[MACE-MPA-0 (machine-learned potential)] rhombohedral CaGa2GeO6 in R-3: volume = 12 Å^3/atom